Computed values

surface reaction N2H4(ads) → NH2NH(ads) + H(ads) on Cp-covered Ru(0001) (1.3 Cp nm⁻²), cell cross-section 1.59 nm^2
functional: RPBE//rev-vdW-DF2
remark: the clean surface's cell may differ in width
coverage-induced shift of the transition-state energy from its clean-surface value, both relative to the gas phase: 0.30 eV

the reaction H2* → 2 H* on Mo(110) precovered with 1.7 (Cp) per nm², 1.75 nm² cell
functional: optB88-vdW//rev-vdW-DF2
remark: the same calculation in rev-vdW-DF2 missed its lab check on clean surfaces' barriers; the clean surface's cell may differ in width
coverage-induced shift of the transition-state energy from its clean-surface value, both relative to the gas phase: 0.02 eV